First-principles data

Task: estimate the LAK result for an O vacancy in a stack of amorphous HfO2 between TaN(001) electrodes with 4.8 more O per nm² (8.1 Å from the electrode's outer plane at interface 2, in the amorphous HfO2, at a site bonded to 3 Hf, 8.0×10¹³ per cm²) (remark: one site in one model; only metastable here; another charge is nearly as low).
Answer: charge state q(E_F = E_F,electrode) 0.00 e and number of electrons the electrode gains from the defect, from Bader analysis -0.05

Q: What does scalar-relativistic r²SCAN give for a single gas-phase pair of neutral Xe and Lu atoms (most stable electronic state found)?
A: The splitting between the two lowest-energy electron configurations found (R = 1.5 Å) is 0.16 eV, the splitting between the two lowest-energy electron configurations found (R = 1.6 Å) is 0.35 eV, the splitting between the two lowest-energy electron configurations found (R = 1.8 Å) is 0.26 eV, the splitting between the two lowest-energy electron configurations found (R = 2 Å) is 0.08 eV, the splitting between the two lowest-energy electron configurations found (R = 2.2 Å) is 0.02 eV and the splitting between the two lowest-energy electron configurations found (R = 2.4 Å) is 0.09 eV.

Q: What does ωB97M-V//ωB97X-D3(BJ) give for the encounter complex for gas-phase conversion of In(CH3)3 and Zn(C2H5)2 into In(C2H5)(CH3)2 and Zn(C2H5)(CH3) by ligand exchange (S = 0) (remark: not checked against measurements)?
A: The enthalpy relative to the separated reactants at 298 K is -29.0 kJ/mol.

Task: estimate the r2SCAN meta-GGA result for palladium at the hafnium position in monoclinic HfO2 (energetically preferred configuration in each charge state) (remark: not checked against measurements).
Answer: lowest eigenvalue of the elastic dipole tensor in charge state 0 (positive for lattice expansion) -9.8 eV, intermediate principal elastic dipole component, charge 0 (sign convention: positive = expansive) -0.9 eV and largest principal value of the elastic dipole tensor in charge state 0 (positive for lattice expansion) 4.7 eV

Task: estimate the rev-vdW-DF2 result for O2_Se in free-standing monolayer 1T-ZrSe2 (remark: depends on the cell's size; the same atoms are lower as another defect; one charge is never the lowest in HSE06 (negative U); such values missed their lab check).
Answer: acceptor level (0/−1) above E_v 0.15 eV, acceptor level (0/−1) below E_c 0.31 eV and (0/-1) charge transition level relative to the vacuum level -5.62 eV

Task: estimate the scalar-relativistic Hartree-Fock result for a single gas-phase pair of neutral N and Al atoms (ΔE = E_pair − ΣE_atom, lowest electronic state identified) (remark: not checked against measurements).
Answer: energy relative to the separated atoms at R = 0.7 Å 91.84 eV, energy relative to the separated atoms at R = 0.8 Å 60.17 eV, energy relative to the separated atoms at R = 0.9 Å 40.22 eV, energy relative to the separated atoms at R = 1 Å 26.50 eV, energy relative to the separated atoms at R = 1.1 Å 16.01 eV and energy relative to the separated atoms at R = 1.2 Å 9.074 eV

Task: estimate the r²SCAN-D4//ωB97X-D3(BJ) result for the gas-phase dissociative electron attachment e⁻ + SeH(SMe) → SeH⁻ + SMe (remark: not checked against measurements).
Answer: thermodynamic threshold energy at 0 K 0.19 eV

Task: estimate the DFT (PBEsol) result for randomly located aluminum vacancy defects (V_Al) in OsAl intermetallic [Pm-3m] (c = 6.1/100 per lattice site, or 12% relative to Al sites only).
Answer: typical Al–Al NN distance 2.86 angstrom, typical shortest Al–Os distance for each Al atom 2.54 angstrom and typical Os–Os NN distance 2.82 angstrom

Q: What does rev-vdW-DF2 on r²SCAN+rVV10 geometries give for unsupported single-layer h-BN containing one N monovacancy (V_N) with a single O atom on it (the relaxed defect's two sides differ, and one is called the upper) (remark: r2SCAN+rVV10 missed the one such barrier measured; only between two bound sites, not for getting free; leaving the opening costs more; partly strain, at r2SCAN+rVV10's lattice constant)?
A: The barrier to pass through the sheet from where it lands (from above) is 0.13 eV and the barrier to pass through the sheet from where it lands (from below) is 0.13 eV.

Task: estimate the DFT (PBEsol) result for Zr-substituted perovskite SrTiO3 (6 Zr on Ti sites per 8 formula units) (one special quasirandom structure, stress-free, space group P21) (remark: not checked against measurements).
Answer: lowest zone-center optical phonon frequency of the 40-atom cell without LO-TO splitting 67 cm⁻¹ and highest optic-mode wavenumber at the Brillouin-zone centre (cell of 40 atoms, LO–TO splitting omitted) 791 cm⁻¹

Q: What does rev-vdW-DF2 with HSE06 band edges give for Sc on C's site in C [Fd-3m] (with the pure elements as reservoirs) (remark: not converged with the cell's size; not checked against measurements)?
A: The ΔH_f (E_F = E_VBM + E_g/2) is 11.21 eV and the ground-state defect charge for E_F − E_V = E_g/2 is -1 e.

Task: estimate the HSE06 hybrid DFT result for the carbon–tin complex (C_O–Sn_Si) in quartz (SiO2) [P3221] (charge +1, spin 1/2, about C1 symmetry, nucleus: Si with 4 O at 1.60 to 1.68 Å, 2.87 Å from the atom with the most spin) (remark: this charge is never the stable one).
Answer: Voronoi spin population of the atom 0.010 electrons, local s-channel spin population (PAW-sphere projection) 0.002 electrons, PAW-sphere p spin population of the atom 0.004 electrons and atomic d spin population ρ_d (PAW sphere) 0.003 electrons